TlV5S8 (Cm)
functional: r²SCAN shifted to the HSE06 gap
long-wavelength index of refraction: 3.43
high-frequency dielectric constant ε∞: 11.8
refractive index at a wavelength of 589 nm: 3.38
birefringence Δn at long wavelengths: 0.276
Δn(589 nm): 0.659
optical absorption edge at 1 μm⁻¹ (direct transitions only): 1.48 eV

Cs2FeAlSe4 (C2)
functional: r²SCAN+rVV10 shifted to the HSE06 gap
long-wavelength index of refraction: 2.12
high-frequency dielectric constant ε∞: 4.49
refractive index at a wavelength of 589 nm: 2.29
birefringence Δn at long wavelengths: 0.173
Δn(589 nm): 0.272
optical absorption edge at 1 μm⁻¹ (direct transitions only): 2.54 eV

Pb6LaO7Cl (C2/m)
functional: r²SCAN+rVV10 shifted to the HSE06 gap
long-wavelength index of refraction: 2.29
high-frequency dielectric constant ε∞: 5.26
refractive index at a wavelength of 589 nm: 2.42
birefringence Δn at long wavelengths: 0.056
Δn(589 nm): 0.073
Abbe value: 13

US4Cl (P-1)
functional: r²SCAN+rVV10 shifted to the HSE06 gap
long-wavelength index of refraction: 2.66
high-frequency dielectric constant ε∞: 7.10
refractive index at a wavelength of 589 nm: 2.69
birefringence Δn at long wavelengths: 0.493
Δn(589 nm): 0.703
optical absorption edge at 1 μm⁻¹ (direct transitions only): 1.78 eV

C28H24N8O10Zn (P-1)
functional: r²SCAN+rVV10 shifted to the HSE06 gap
long-wavelength index of refraction: 1.86
high-frequency dielectric constant ε∞: 3.45
refractive index at a wavelength of 589 nm: 1.94
birefringence Δn at long wavelengths: 0.590
Δn(589 nm): 0.724
Abbe value: 11

ZnCoGe2O6 (P21/c)
functional: r²SCAN+U shifted to the HSE06 gap
long-wavelength index of refraction: 1.86
high-frequency dielectric constant ε∞: 3.48
refractive index at a wavelength of 589 nm: 1.90
birefringence Δn at long wavelengths: 0.030
Δn(589 nm): 0.030
Abbe value: 34

Rb3Br2Cl (Immm)
functional: r²SCAN+rVV10 shifted to the HSE06 gap
long-wavelength index of refraction: 1.58
high-frequency dielectric constant ε∞: 2.51
refractive index at a wavelength of 589 nm: 1.60
birefringence Δn at long wavelengths: 0.001
Δn(589 nm): 0.001
Abbe value: 41

NiP4O12 (C2/c)
functional: r²SCAN+U shifted to the HSE06 gap
long-wavelength index of refraction: 1.87
high-frequency dielectric constant ε∞: 3.48
refractive index at a wavelength of 589 nm: 2.13
birefringence Δn at long wavelengths: 0.211
Δn(589 nm): 0.475
optical absorption edge at 1 μm⁻¹ (direct transitions only): 2.43 eV

Cm(BF4)3 (P63/m)
functional: r²SCAN shifted to the HSE06 gap
long-wavelength index of refraction: 1.39
high-frequency dielectric constant ε∞: 1.92
refractive index at a wavelength of 589 nm: 1.39
birefringence Δn at long wavelengths: 0.001
Δn(589 nm): 0.002
Abbe value: 130

ZrGeTe3Se (Cmc21)
functional: r²SCAN+rVV10 shifted to the HSE06 gap
long-wavelength index of refraction: 3.41
high-frequency dielectric constant ε∞: 11.6
refractive index at a wavelength of 589 nm: 3.99
birefringence Δn at long wavelengths: 0.297
Δn(589 nm): 0.369
optical absorption edge at 1 μm⁻¹ (direct transitions only): 1.34 eV

ZnNi(CN)4 (P42/mcm)
functional: r²SCAN shifted to the HSE06 gap
long-wavelength index of refraction: 1.64
high-frequency dielectric constant ε∞: 2.68
refractive index at a wavelength of 589 nm: 1.66
birefringence Δn at long wavelengths: 0.127
Δn(589 nm): 0.134
Abbe value: 35

Tl2InUI6 (R3)
functional: r²SCAN+U shifted to the HSE06 gap
long-wavelength index of refraction: 2.12
high-frequency dielectric constant ε∞: 4.48
refractive index at a wavelength of 589 nm: 2.25
birefringence Δn at long wavelengths: 0.028
Δn(589 nm): 0.031
Abbe value: 9.5

LiCa3Si2N5 (C2/c)
functional: r²SCAN shifted to the HSE06 gap
long-wavelength index of refraction: 2.11
high-frequency dielectric constant ε∞: 4.46
refractive index at a wavelength of 589 nm: 2.17
birefringence Δn at long wavelengths: 0.065
Δn(589 nm): 0.078
Abbe value: 24

In3Ga5O12 (Ia-3d)
functional: r²SCAN shifted to the HSE06 gap
long-wavelength index of refraction: 1.96
high-frequency dielectric constant ε∞: 3.84
refractive index at a wavelength of 589 nm: 2.01
Abbe value: 28
optical absorption edge at 1 μm⁻¹ (direct transitions only): 3.80 eV
calculated absorption onset relative to the band gap: 0.41 eV

KPb2InCl6 (R3)
functional: r²SCAN+rVV10 shifted to the HSE06 gap
long-wavelength index of refraction: 1.99
high-frequency dielectric constant ε∞: 3.98
refractive index at a wavelength of 589 nm: 2.08
birefringence Δn at long wavelengths: 0.006
Δn(589 nm): 0.009
Abbe value: 16

RbSr2OsO5 (Immm)
functional: r²SCAN shifted to the HSE06 gap
long-wavelength index of refraction: 2.15
high-frequency dielectric constant ε∞: 4.64
refractive index at a wavelength of 589 nm: 2.35
birefringence Δn at long wavelengths: 0.337
Δn(589 nm): 0.643
optical absorption edge at 1 μm⁻¹ (direct transitions only): 2.68 eV

Ca2SiO4 (C2/c)
functional: r²SCAN shifted to the HSE06 gap
long-wavelength index of refraction: 1.70
high-frequency dielectric constant ε∞: 2.90
refractive index at a wavelength of 589 nm: 1.72
birefringence Δn at long wavelengths: 0.018
Δn(589 nm): 0.019
Abbe value: 57
experiment: Ca2SiO4 (larnite): refractive index 1.715 (at 589 nm, single tabulated value); Ca2SiO4 (larnite, P21/c): size of the birefringence 0.023 (at 589 nm)

PbBi6S10 (R-3m)
functional: r²SCAN shifted to the HSE06 gap with spin–orbit coupling
long-wavelength index of refraction: 3.89
high-frequency dielectric constant ε∞: 15.1
refractive index at a wavelength of 589 nm: 4.75
birefringence Δn at long wavelengths: 0.295
Δn(589 nm): 0.660
optical absorption edge at 1 μm⁻¹ (direct transitions only): 0.80 eV

AlSiAsS (P3m1)
functional: r²SCAN+rVV10 shifted to the HSE06 gap
long-wavelength index of refraction: 2.72
high-frequency dielectric constant ε∞: 7.40
refractive index at a wavelength of 589 nm: 2.97
birefringence Δn at long wavelengths: 0.264
Δn(589 nm): 0.318
optical absorption edge at 1 μm⁻¹ (direct transitions only): 2.71 eV

BaTeF6 (C2/m)
functional: r²SCAN shifted to the HSE06 gap
long-wavelength index of refraction: 1.48
high-frequency dielectric constant ε∞: 2.18
refractive index at a wavelength of 589 nm: 1.50
birefringence Δn at long wavelengths: 0.000
Δn(589 nm): 0.000
Abbe value: 29

ZnNiP2O7 (P-1)
functional: r²SCAN+U shifted to the HSE06 gap
long-wavelength index of refraction: 1.72
high-frequency dielectric constant ε∞: 2.97
refractive index at a wavelength of 589 nm: 1.74
birefringence Δn at long wavelengths: 0.029
Δn(589 nm): 0.030
Abbe value: 66

Sr2YCo2GaO7 (Ima2)
functional: r²SCAN+U shifted to the HSE06 gap
long-wavelength index of refraction: 1.96
high-frequency dielectric constant ε∞: 3.86
refractive index at a wavelength of 589 nm: 2.02
birefringence Δn at long wavelengths: 0.015
Δn(589 nm): 0.024
Abbe value: 24

Hg3GeS2F6 (P-3m1)
functional: r²SCAN+rVV10 shifted to the HSE06 gap
long-wavelength index of refraction: 1.97
high-frequency dielectric constant ε∞: 3.89
refractive index at a wavelength of 589 nm: 2.03
birefringence Δn at long wavelengths: 0.203
Δn(589 nm): 0.229
Abbe value: 22

CsRb2HTe (P4/mmm)
functional: r²SCAN+rVV10 shifted to the HSE06 gap
long-wavelength index of refraction: 1.97
high-frequency dielectric constant ε∞: 3.88
refractive index at a wavelength of 589 nm: 2.09
birefringence Δn at long wavelengths: 0.018
Δn(589 nm): 0.027
Abbe value: 10

C10H26IKN2O6 (P-1)
functional: r²SCAN+rVV10 shifted to the HSE06 gap
long-wavelength index of refraction: 1.62
high-frequency dielectric constant ε∞: 2.62
refractive index at a wavelength of 589 nm: 1.64
birefringence Δn at long wavelengths: 0.085
Δn(589 nm): 0.090
Abbe value: 46

UTeO5 (Pbcm)
functional: r²SCAN shifted to the HSE06 gap with spin–orbit coupling
long-wavelength index of refraction: 2.11
high-frequency dielectric constant ε∞: 4.43
refractive index at a wavelength of 589 nm: 2.16
birefringence Δn at long wavelengths: 0.114
Δn(589 nm): 0.134
Abbe value: 27
experiment: UTeO5 (schmitterite, Pca21): refractive index 2.05 (at 589 nm, middle principal value)

AgGaSiSe4 (I-4)
functional: r²SCAN+rVV10 shifted to the HSE06 gap
long-wavelength index of refraction: 2.57
high-frequency dielectric constant ε∞: 6.58
refractive index at a wavelength of 589 nm: 2.76
birefringence Δn at long wavelengths: 0.061
Δn(589 nm): 0.061
Abbe value: 10

CsBiSe2 (R3m)
functional: r²SCAN+rVV10 shifted to the HSE06 gap
long-wavelength index of refraction: 2.93
high-frequency dielectric constant ε∞: 8.60
refractive index at a wavelength of 589 nm: 3.48
birefringence Δn at long wavelengths: 0.232
Δn(589 nm): 0.468
optical absorption edge at 1 μm⁻¹ (direct transitions only): 2.26 eV

Rb2RhBr2F4 (I4/mmm)
functional: r²SCAN shifted to the HSE06 gap
long-wavelength index of refraction: 1.82
high-frequency dielectric constant ε∞: 3.30
refractive index at a wavelength of 589 nm: 1.90
birefringence Δn at long wavelengths: 0.377
Δn(589 nm): 0.477
optical absorption edge at 1 μm⁻¹ (direct transitions only): 3.66 eV

Ba2ThCd2Sb4 (C2/m)
functional: r²SCAN shifted to the HSE06 gap with spin–orbit coupling
long-wavelength index of refraction: 3.89
high-frequency dielectric constant ε∞: 15.1
refractive index at a wavelength of 589 nm: 4.26
birefringence Δn at long wavelengths: 0.202
Δn(589 nm): 0.854
optical absorption edge at 1 μm⁻¹ (direct transitions only): 0.48 eV

C26H32N4NiO4P2S4 (P-1)
functional: r²SCAN+rVV10 shifted to the HSE06 gap
long-wavelength index of refraction: 1.79
high-frequency dielectric constant ε∞: 3.21
refractive index at a wavelength of 589 nm: 1.84
birefringence Δn at long wavelengths: 0.198
Δn(589 nm): 0.222
Abbe value: 25

SrCaAuBi (F-43m)
functional: r²SCAN+rVV10 shifted to the HSE06 gap
long-wavelength index of refraction: 5.55
high-frequency dielectric constant ε∞: 30.8
refractive index at a wavelength of 589 nm: 3.56
optical absorption edge at 1 μm⁻¹ (direct transitions only): 0.60 eV
calculated absorption onset relative to the band gap: 0.17 eV
optical absorption edge at 10 μm⁻¹ (direct transitions only): 0.81 eV